First-principles data

At the HISS level, the (0 1 0) facet of AuGaS₂ (Cc) (thickness t = 8.4 Å) shows an ionization potential of 6.76 eV. At the rev-vdW-DF2 level, the (112̄0) facet of PbSn₂Se₂Te (P3m1) (thickness t = 4.3 Å) shows an ionization potential of 4.83 eV.